Simulation summary

Ga-Zn-O in the amorphous phase (Ga:Zn at. ratio 1:1), Ga atom (neighbours O at 1.81, 1.82, 1.85 and 1.91 Å; nearest metal Zn at 2.97 Å; 4.33 Å from the defect) at an O vacancy (charge +1; the missing O was bonded to 3 Ga; nearest metals Ga at 1.6 Å, Ga at 1.9 Å, Ga at 2.7 Å, Zn at 3.2 Å and Zn at 3.2 Å) / HSE06 on r2SCAN geometries (remark: not checked against measurements; a learned potential made the glass; this method's Ga and In couplings were 30 to 70% too small in two measured radicals; the isotropic part lacks core polarization; this form is never the stable one in HSE06) / A_iso(⁶⁹Ga) 23.6 MHz / smallest-magnitude principal value of the ⁶⁹Ga hyperfine tensor 21.0 MHz / intermediate-magnitude principal value of the ⁶⁹Ga hyperfine tensor 21.8 MHz / principal value of A(⁶⁹Ga) with the largest magnitude 27.9 MHz
ordered In₀.₁₂₅Al₀.₈₇₅N [Cm], Co atom occupying an In lattice site, alloy with ordered site occupancies / DD-RSH-CAM (remark: this method missed its lab check on levels) / no-phonon line energy for electron trapping by the defect in charge state 0 2.76 eV / reorganization energy for electron capture by the q = 0 defect 0.73 eV / mean phonon energy ħω for electron capture at q = 0 90 meV / lower limit of the Huang-Rhys parameter for electron capture at q = 0 8.1 / classical activation energy for non-radiative electron capture by a centre of charge 0 1.40 eV / PL band maximum ħω_max for radiative capture of a CBM electron in charge state 0 2.03 eV
Hf₀.₅Zr₀.₅O₂ with the monoclinic P21/c structure and 12.5% cationic substitution by Ce, unstressed, disorder represented by a single Hf₁₄Zr₁₄Ce₄O₆₄ quasirandom cell / HSE06 / mean static k value at fixed strain 19.8 / lowest principal low-frequency permittivity at constant strain, electronic plus ionic 17.2 / second-largest principal static permittivity at constant strain 20.2 / largest principal static dielectric constant at fixed strain 22.0
RhSi [Pnma], O interstitial, another low-energy site, O with 1 Si and 3 Rh neighbors, 1.20 Å from the nearest ideal Si lattice position / r2SCAN+rVV10 on rescaled r2SCAN geometries (remark: not checked against measurements) / energy above the r2SCAN ground-state configuration (O coordinated by 3 Si and 1 Rh, ZPE not included) 0.16 eV
(Zn, Ta) co-doped rutile TiO₂ with 1 Zn and 2 Ta on Ti sites in 8 formula units, lowest-energy config. found, stress = 0, s.g. Imm2, ideal-rutile axes a ≤ b / r2SCAN+rVV10 (remark: not checked against measurements; functionals disagree on whether it's polar; the cell is polar, so this may be a frozen ferroelectric's response; undoped rutile TiO2 comes out much too soft; includes local shifts around the defects) / P_ion (formal charges) 4.2 μC cm⁻²
an antiparallel bilayer of ZrS2 on H-MoTe2 with its upper layer shifted 7/12 of the cell's long diagonal from AbA AcB stacking, sites lettered from the bottom, anions in capitals, strained to a common lattice, AbA BaC is at 1/3 / r2SCAN+rVV10 (remark: not checked against measurements; rough, as the gap is nearly or fully closed) / stacking energy relative to AbA BaC -2.86 meV per unit cell / vertical separation between the closest atomic planes of neighboring layers 3.297 angstrom / electrostatic potential difference (vacuum above minus vacuum below) -287.4 mV
initially bare Al(110), after adsorbing 8.9 I per nm², removal of one surface atom as AlI3(g), 0.90 nm² cell / r2SCAN+rVV10 (remark: not checked against measurements; a rebuilt layer, which a real surface needn't reach; an upper bound) / removal energy at the easiest site found, with any ligands taken from the surface 1.21 eV
wurtzite GaN [P6₃mc], Ag atom occupying a Ga lattice site, total spin moment of 1 μB in the -1 charge state and 0 μB in the -2 charge state, with a metastable structure in the -1 charge state / HISS (remark: such values missed their lab check) / emission FWHM at 0 K for electron capture in charge state -1 0.42 eV / emission FWHM at 0 K for hole capture in charge state -2 0.40 eV
(111) face of germanium capped with hydrogen atoms, reaction GeH3(g) + H* → GeH4(g) (abstraction by a radical) at a surface Ge atom, lateral cell area of 1.25 nm² / rev-vdW-DF2//r2SCAN+rVV10 (remark: not checked against measurements) / reactant adsorption energy (negative if bound) -0.16 eV / energy change on going from the separated reactants to the separated products -0.68 eV / energy of reaction from isolated reactants to adsorbed products, before any product desorbs -0.81 eV / product desorption energy 0.14 eV
diamond cubic Si [Fd3̄m], Ga–C complex (Ga(Si)–Cᵢ), total spin moment of 0 μB in the +1 charge state and 1 μB in the 0 charge state, with a metastable structure in the +1 charge state / DD-r2SCAN (remark: one charge would lose its carrier to a band; such values missed their lab check) / structural relaxation energy of the q = +1 state from the atomic positions of the q = 0 state 0.05 eV / mean number of phonons emitted (Huang–Rhys factor) on relaxing in charge state +1 from the charge 0 geometry 1.8 / 1D effective phonon energy ħΩ, charge +1, +1/0 CCD 25 meV / structural relaxation energy of the q = 0 state from the atomic positions of the q = +1 state 0.05 eV / mean number of phonons emitted (Huang–Rhys factor) on relaxing in charge state 0 from the charge +1 geometry 1.9 / 1D effective phonon energy ħΩ, charge 0, +1/0 CCD 26 meV
ScOsGe [P6̄2m], crystal structure from r2SCAN / HSE06 / ρ₀λ product along a (constant mean free path approximation) 494 ×10⁻¹⁶ Ω m² / c-axis ρ₀λ figure of merit in the constant-mean-free-path approximation 13.9 ×10⁻¹⁶ Ω m² / ρλ product (constant mean free path, from the direction-averaged conductivity) 39.6 ×10⁻¹⁶ Ω m²
an isolated pair of neutral Si and Co atoms, lowest electronic state found, head-on collision, by centre-of-mass energy / scalar-relativistic MP2 (remark: not checked against measurements) / distance of closest approach at 100 eV 0.875 angstrom / distance of closest approach at 300 eV 0.671 angstrom / distance of closest approach at 1000 eV 0.4535 angstrom / distance of closest approach at 3000 eV 0.3005 angstrom
gas-phase reaction IrF5 + NH3 → IrF4(NH2) + HF / ωB97M-V//PBE0-D3(BJ) (remark: not checked against measurements; the reactants first form a complex; the products need a change of spin; the barrier from the reactants' complex may be much higher) / HTS − ΣH(separated reactants) at 298 K, one step -115.8 kJ mol⁻¹ / one-step Gibbs activation energy at 298 K and 1 bar with respect to the free reactants -67 kJ mol⁻¹ / one-step Gibbs activation energy at 500 K and 1 bar with respect to the free reactants -34 kJ mol⁻¹ / one-step Gibbs activation energy at 700 K and 1 bar with respect to the free reactants -2 kJ mol⁻¹
InGaZnO₄ [P2/m], Si–Zn complex (Si(Ga)–Zn(Ga)), ordered cation arrangement, most stable geometry at each charge q / HSE06 (remark: not checked against measurements) / formation energy relative to the unstrained crystal at -1.5% hydrostatic volume strain, defect charge 0 4 meV / formation energy relative to the unstrained crystal at +1.5% hydrostatic volume strain, defect charge 0 -12 meV / strain-induced shift in formation energy under -2% in-plane biaxial strain on (001), charge state q = 0 -177 meV / strain-induced shift in formation energy under +2% in-plane biaxial strain on (001), charge state q = 0 122 meV / strain-induced shift in formation energy for charge state q = 0, uniaxial stress along [100], ε = -1% -35 meV / strain-induced shift in formation energy for charge state q = 0, uniaxial stress along [100], ε = +1% 33 meV
c-Si (Fd-3m) at a substitutional Bi doping level of 3.9×10²⁰ cm⁻³ (atomic fraction 0.781%), periodically repeated neutral dopants, lattice constants fixed at the undoped r2SCAN values, no SOC / TASK on r2SCAN geometries (remark: not checked against measurements) / n/ND 1
polar dissociation of an isolated PFCl₂ molecule to PCl₂⁺ and F⁻ by electron impact / PBE0-D3(BJ)//ωB97X-D3(BJ) (remark: not checked against measurements) / Eth (thermochemical, 0 K) 10.30 eV
C [Fd-3m], Mg on C's site, charge +1, spin 3/2, about Td symmetry, nucleus: C with 4 C at 1.54 to 1.55 Å, 2.54 Å from the atom with the most spin, mean of 12 alike / PBEsol on HSE06 geometries / isotropic ¹³C hyperfine coupling constant 1.93 MHz / ¹³C anisotropic hyperfine parameter b (A∥ = a + 2b) -0.35 MHz / local spin population from Voronoi analysis 0.012 electrons
acid-hydrolytic rupture of the Si–N linkage of Si(NHSiH₃)(NH₂)₂-NHSiH₃ (a molecular model of silicon nitride) by H₃O⁺ in aqueous media, 3 additional explicit water molecules, 1 M etchant, associative mechanism / PBE0-D3(BJ)/SMD//B3LYP-D4 (remark: this method missed its lab check) / relative Gibbs energy of the pre-reactive complex (25 °C, separated reactants as zero) -19.1 kJ mol⁻¹ / relative Gibbs energy of TS1 (Si-O formation, 25 °C, separated reactants taken as zero) 2.7 kJ mol⁻¹ / Gibbs energy change from the separated reactants to the first intermediate (adduct) at 25 °C -12.4 kJ mol⁻¹ / ΔG‡ of TS2 (3 H transfers) measured from the separated reactants at 25 °C -1.5 kJ mol⁻¹ / relative Gibbs energy of the adduct INT2 (25 °C, separated reactants as zero) -61.4 kJ mol⁻¹ / Gibbs energy ΔG at 25 °C of the third intermediate (an adduct) referenced to infinitely separated reactants -1.2 kJ mol⁻¹
gaseous CHFClBr, name: bromochlorofluoromethane / ωB97M-V//ωB97X-D3(BJ) / E(cation//cation) − E(cation//neutral) -0.39 eV
α-cristobalite SiO₂(101) with a surface NH₂ density of 4.9 nm⁻², band of the symmetric N-H stretch of weakly hydrogen-bonded NH2 bonded to Si (the lower in wavenumber of 2 such; 4 modes per cell), A_cell = 1.6 nm² / PBEsol (remark: not checked against measurements; one of several forms of this termination; rough, from few k-points) / IR intensity per cell summed over both in-plane directions 1800 km/mol
formation of [Pb(HO₂)(H₂O)₄]⁺ from [Pb(H₂O)₆]²⁺ and HO₂⁻ with release of 2 H₂O in aqueous solution, ligand, in any protonation state: peroxide / r2SCAN-D4/SMD//B3LYP-D4 with no outer waters (remark: the same calculation in ωB97M-V/SMD missed its lab check; the method's mean absolute error on like measurements is 8.8 log units) / log₁₀ K_bind (25 °C) 13.3
RuAl [Pm-3m], (430) surface, unreconstructed, vicinal to (110), second lowest-energy edge termination in PBEsol at midway chemical potentials, whose least coordinated atom is Ru with 8 neighbours, with 0.5 fewer Al atoms per period than the crystal and its terraces would have / r2SCAN+rVV10 on rescaled PBEsol geometries (remark: not checked against measurements; run without spin, though a magnetic state lies lower) / E_surf (chemical potentials midway between the pure elements' limits) 3.15 J m⁻²
amorphous In-Ga-Zn oxide (In:Ga:Zn = 2:1:1), O atom (bonded to 2 In and 1 Ga at 1.80 to 2.21 Å), defect-free, quenched sample 5 / r2SCAN with semicore states (remark: such values missed their lab check; a learned potential made the glass) / nuclear quadrupole coupling constant C_Q of ¹⁷O 5.09 MHz
gaseous Ir(C2H4)2⁺, singlet, cation of: bis(ethylene)iridium / B2GP-PLYP-D3(BJ)//ωB97X-D3(BJ) (remark: a ground state's spin is unsure; the ion may have a lower form) / S–T gap E_triplet − E_singlet (without ZPVE) 0.49 eV